Computed values

Crystal	Space group	Functional	Result
YHfAs2	No. 166	r2SCAN	Bader partial charge averaged over Y sites 1.74 e; Bader partial charge averaged over Hf sites 1.80 e; Bader partial charge averaged over As sites -1.77 e
CuPO3	C2/m	r2SCAN	Bader partial charge averaged over Cu sites 0.74 e; Bader partial charge averaged over P sites 3.81 e; Bader partial charge averaged over O sites -1.52 e
C12H6O4·2H2O	No. 2	r2SCAN+rVV10	Bader partial charge averaged over C sites 0.26 e; Bader partial charge averaged over H sites 0.43 e; Bader partial charge averaged over O sites -1.24 e
Dy2Ni12P7	No. 174	r2SCAN	Bader partial charge averaged over Dy sites 1.62 e; Bader partial charge averaged over Ni sites 0.10 e; Bader partial charge averaged over P sites -0.64 e
RbGeSbSe3	No. 11	r2SCAN+rVV10	Bader partial charge averaged over Rb sites 0.81 e; Bader partial charge averaged over Ge sites 0.56 e; Bader partial charge averaged over Sb sites 1.08 e; Bader partial charge averaged over Se sites -0.82 e
HfRu5Al4	No. 123	r2SCAN	Bader partial charge averaged over Hf sites 1.56 e; Bader partial charge averaged over Ru sites -1.90 e; Bader partial charge averaged over Al sites 1.98 e
CuCdPtO4	Imma	r2SCAN+U	Bader partial charge averaged over Cu sites 1.21 e; Bader partial charge averaged over Cd sites 1.28 e; Bader partial charge averaged over Pt sites 1.61 e; Bader partial charge averaged over O sites -1.02 e
NpSn2S4	No. 65	r2SCAN+rVV10	Bader partial charge averaged over Np sites 2.01 e; Bader partial charge averaged over Sn sites 1.09 e; Bader partial charge averaged over S sites -1.05 e
YInO3	R-3c	r2SCAN	Bader partial charge averaged over Y sites 2.23 e; Bader partial charge averaged over In sites 1.96 e; Bader partial charge averaged over O sites -1.40 e
LaCo4Sn12	Im-3	r2SCAN	Bader partial charge averaged over La sites 1.38 e; Bader partial charge averaged over Co sites -0.53 e; Bader partial charge averaged over Sn sites 0.06 e
Fr5Br4F	I4	r2SCAN+rVV10	Bader partial charge averaged over Fr sites 0.85 e; Bader partial charge averaged over Br sites -0.84 e; Bader partial charge averaged over F sites -0.90 e
Sc3PtO	Cmcm	r2SCAN	Bader partial charge averaged over Sc sites 1.48 e; Bader partial charge averaged over Pt sites -2.74 e; Bader partial charge averaged over O sites -1.55 e
Rh7IrPt4	No. 164	r2SCAN	Bader partial charge averaged over Rh sites 0.10 e; Bader partial charge averaged over Ir sites -0.04 e; Bader partial charge averaged over Pt sites -0.16 e
Ta2S3	No. 182	r2SCAN	Bader partial charge averaged over Ta sites 1.63 e; Bader partial charge averaged over S sites -1.09 e
Pd7AgTe2	No. 139	r2SCAN	Bader partial charge averaged over Pd sites -0.11 e; Bader partial charge averaged over Ag sites 0.14 e; Bader partial charge averaged over Te sites 0.33 e
Nb3Ni2Pt3	No. 71	r2SCAN	Bader partial charge averaged over Nb sites 1.24 e; Bader partial charge averaged over Ni sites -0.21 e; Bader partial charge averaged over Pt sites -1.10 e